Computed values

Compound & Case & Functional & Distance from the Re atom to its nearest neighbour, Se (charge +3) [Å] & Displacement of the Re atom from the lattice site (charge +3) [Å] & Distance from the Re atom to its nearest neighbour, Se (charge +1) [Å] & Displacement of the Re atom from the lattice site (charge +1) [Å] & Distance from the Re atom to its nearest neighbour, Se (charge 0) [Å] & Displacement of the Re atom from the lattice site (charge 0) [Å] \\
\hline
hexagonal cadmium(II) selenide & rhenium substitutional on cadmium & r2SCAN+rVV10 & 2.37 & 0.02 & 2.42 & 0.04 & 2.56 & 0.03 \\